When Al₈ZrLa₃ in R3m, rhombohedral is calculated with r2SCAN, the real part of the dielectric constant at a wavelength of 633 nm is 0.89 and the ε″(633 nm) is 28. When Ga₂Cu₄Li₃ in P3̄m1, trigonal is calculated with r2SCAN, the real part of the dielectric constant at a wavelength of 633 nm is -17 and the ε″(633 nm) is 4.1. When IrSr₂Ba in Cmcm, orthorhombic is calculated with r2SCAN+rVV10, the real part of the dielectric constant at a wavelength of 633 nm is 0.55 and the ε″(633 nm) is 13. When CuHo₂Ge₆ in Amm2, orthorhombic is calculated with r2SCAN, the real part of the dielectric constant at a wavelength of 633 nm is -5.5 and the ε″(633 nm) is 24. When indium metal in Cmce, orthorhombic is calculated with r2SCAN, the real part of the dielectric constant at a wavelength of 633 nm is -10 and the ε″(633 nm) is 55. We ran r2SCAN on In₃Pt₂TiY₂ in Amm2, orthorhombic and found that its real part of the dielectric constant at a wavelength of 633 nm is -4.1 and its ε″(633 nm) is 28. We ran r2SCAN on RuMnTaHf in P4mm, tetragonal and found that its real part of the dielectric constant at a wavelength of 633 nm is 18 and its ε″(633 nm) is 27. We ran r2SCAN on Al₂BaGeSi in P3m1, trigonal and found that its real part of the dielectric constant at a wavelength of 633 nm is 14 and its ε″(633 nm) is 8.5. When ReUB₃ in P6₃/mmc, hexagonal is calculated with r2SCAN, the real part of the dielectric constant at a wavelength of 633 nm is 7.7 and the ε″(633 nm) is 24. We ran r2SCAN on BiIn₂Au₂ in Cmc2₁, orthorhombic and found that its real part of the dielectric constant at a wavelength of 633 nm is -25 and its ε″(633 nm) is 27. When Sn₄Ga₂Ba₃ in C2/m, monoclinic is calculated with r2SCAN, the real part of the dielectric constant at a wavelength of 633 nm is 8.9 and the ε″(633 nm) is 16. When AlCu₂Y in P6₃/mmc, hexagonal is calculated with r2SCAN, the real part of the dielectric constant at a wavelength of 633 nm is -3.4 and the ε″(633 nm) is 16. We ran r2SCAN on WTaGe in P6̄2m, hexagonal and found that its real part of the dielectric constant at a wavelength of 633 nm is 17 and its ε″(633 nm) is 29. When ZrRhBa₂O₆ in Fm3̄m, cubic is calculated with r2SCAN, the real part of the dielectric constant at a wavelength of 633 nm is 5.7 and the ε″(633 nm) is 1.4. We ran r2SCAN on Au₇Mn in I4/mmm, tetragonal and found that its real part of the dielectric constant at a wavelength of 633 nm is -11 and its ε″(633 nm) is 9.5. We ran r2SCAN on GaCoGe in Pnma, orthorhombic and found that its real part of the dielectric constant at a wavelength of 633 nm is 4.4 and its ε″(633 nm) is 17. We ran r2SCAN on Pd2Zn in Pnma and found that its real part of the dielectric constant at a wavelength of 633 nm is -9.8 and its ε″(633 nm) is 21. When BiMg₅ in Pmmn, orthorhombic is calculated with r2SCAN, the real part of the dielectric constant at a wavelength of 633 nm is -23 and the ε″(633 nm) is 21. We ran r2SCAN on GaZnAu in F4̄3m, cubic and found that its real part of the dielectric constant at a wavelength of 633 nm is -19 and its ε″(633 nm) is 8.2. When Nb₁₄Ba₄O₂₃ in Cmmm, orthorhombic is calculated with r2SCAN, the real part of the dielectric constant at a wavelength of 633 nm is 6.3 and the ε″(633 nm) is 11. We ran r2SCAN on niobium monophosphide in I4₁md, tetragonal and found that its real part of the dielectric constant at a wavelength of 633 nm is 11 and its ε″(633 nm) is 22. We ran r2SCAN on Y2TaRu3 in Cmmm and found that its real part of the dielectric constant at a wavelength of 633 nm is 2.3 and its ε″(633 nm) is 20. We ran r2SCAN on W2SiP in P4mm and found that its real part of the dielectric constant at a wavelength of 633 nm is 14 and its ε″(633 nm) is 16. We ran r2SCAN on Nb₃Ti₃Si₄ in Amm2, orthorhombic and found that its real part of the dielectric constant at a wavelength of 633 nm is 1.5 and its ε″(633 nm) is 20.